Computed values

RPBE ΔSCF on r2SCAN+rVV10 geometries run on bare TiN(100) surface, surface Ti atom (bonded to 5 N, and to Cl of the adsorbate; 0.1 Å above the adsorbate-free surface's top heavy atom; one of 2 alike) beside the adsorbed product of the step MoO2Cl* → MoO2* + Cl* (earlier: MoO2Cl2 dissociates at its bond to Cl), surface coverage 0.86 nm⁻² (remark: its lab check passed, but had no case like this; its calibration, in a metal, may not carry over; the product may have lower forms) finished: core-level Ti 2p3/2 binding energy (from the Fermi level, calibrated to one measured line) = 455.29 eV
PBEsol ΔSCF on r2SCAN+rVV10 geometries run on TiSi2(001) (Strukturbericht C54, clean surface), surface Ti atom (bonded to H and 8 Si, and to C of the adsorbate; 0.1 Å above the adsorbate-free surface's top heavy atom) beside intact adsorbed InMe3, surface coverage 0.64 nm⁻² (remark: its lab check passed, but had no case like this; the thin slab distorts; the surface is metastable, as it has a lower form; its calibration, in a metal, may not carry over; at best metastable, as a reacted form is lower) finished: core-level Ti 2p3/2 binding energy (from the Fermi level, calibrated to one measured line) = 454.08 eV
r2SCAN ΔSCF run on metal-insulator-metal stack (amorphous HfO2, TiN(001) electrodes, O excess of 5.2 atoms/nm²), Ti atom (bonded to 5 N at 1.96 to 2.13 Å and 1 O at 2.24 Å; bonded to the added O; 2.0 Å into the electrode from the electrode's outer plane) at O on N's site (4.3 Å into the electrode from the electrode's outer plane) in a stack (remark: atoms' shifts narrowly missed their lab check; one small model of the interface; the stack has a lower, rebuilt form) finished: core-level Ti 2p3/2 binding energy (from the Fermi level, calibrated to one measured line) = 455.48 eV, core-level Ti 2p binding-energy shift (relative to the mean line inside the electrode without the defect) = 0.42 eV